First-principles data

hybrid DFT (HSE06) gives In3Al4As4Bi3 in R3m a calculated band gap of 0.00 eV. OFR2 predicts that tetragonal Mo₅Ti₃ in P4/mmm, #123 has a DOS within ~0.2 eV of EF of 1.119 states/eV per atom. DFT (PBEsol) predicts that tetragonal InZn₂Y₂ in P4/mbm, #127 has a lowest zone-centre optic mode frequency (negative when imaginary) of 66.34 cm^-1. MS0 predicts that monoclinic Hg₃Sn₃Se₂Te₄ in Cm, #8 has a DOS within ~0.4 eV of EF of 0.385 states/eV per atom. r²SCAN-L gives tetragonal InCuAu₂ in P4/mmm, #123 (remark: doubtful: it includes the strain energy of another functional's geometry) a formation energy from the elements of -0.06 eV per atom. DFT (r2SCAN) gives orthorhombic Al₅PAs₄ in Imm2, #44 a volumetric mass density of 3.457 g/cm³, an average nearest-neighbor distance ⟨dNN⟩ of 2.424 Å, a length of lattice vector a of 3.986 Å, a unit cell dimension b of 19.92 Å, a lattice parameter c of 5.631 Å and an average nearest-neighbor distance at the 4-coordinate Al site of 2.440 Å. DFT (r2SCAN) predicts that rhombohedral PtBa₂ in R3̄m, #166 has a formation energy from the elements of -0.73 eV per atom. PET-OMat-S (machine-learned potential) predicts that monoclinic NbTi₂Te₄ in C2/m, #12 has a formation energy from the elements of -0.59 eV per atom. AM05 predicts that tetragonal InV₂FeN in P4/mmm, #123 has an atomic volume of 12.2 A^3/atom. WC predicts that hexagonal Pt₃W in P6₃/mmc, #194 has a DOS within ~0.2 eV of EF of 0.596 states/eV per atom. rVV10 predicts that NbSeSH in R3m has an atomic volume of 16.4 A^3/atom. MACE-MPA-0+D3(BJ) (machine-learned potential) gives orthorhombic TaScBa₂O₆ in Pmm2, #25 (remark: without LO-TO splitting) a highest phonon wavenumber at q = 0 (without LO–TO splitting) of 749 cm^-1. DFT (r2SCAN) gives orthorhombic Sn₂Mn₃ in Pnma, #62 (remark: doubtful) an atomic volume of 18.5 A^3/atom. DFT (r2SCAN) gives tetragonal Zr₆Hf₂ON in P4/mmm, #123 (ordering with P4/mmm symmetry, 33% of pairs unlike) a DOS within ~0.4 eV of EF of 0.756 states/eV per atom and an energy per atom referenced to the Fm3̄m atomic arrangement of 3.927 meV atom⁻¹. hybrid DFT (HSE06) gives orthorhombic Ti₅CuNi₂ in Imm2, #44 a DOS within ~0.2 eV of EF of 0.773 states/eV per atom. HSE06+D3 gives orthorhombic C₈O₄Te₂ in Pnnm, #58 ((001) plane strained biaxially by +1%) (remark: without LO-TO splitting) a highest phonon wavenumber at q = 0 (without LO–TO splitting) of 1900 cm^-1.